Calculated properties

We ran LAK on r2SCAN geometries on an In atom (bonded to 4 O; to 5 O without the defect; 2.88 Å from the defect) at an O vacancy holding two H (charge +2; as one H on metal and a hydroxyl; the missing O was bonded to 3 In and 1 Zn; nearest metals Zn at 1.9 Å, In at 2.0 Å, In at 2.3 Å, In at 2.9 Å and Zn at 3.7 Å) in non-crystalline In–Ga–Zn oxide with [In]:[Ga]:[Zn] = 1:1:2 (remark: such values missed their lab check, which had only other elements; a learned potential made the glass) and found that its ¹¹⁵In quadrupolar coupling constant C_Q is -378 MHz.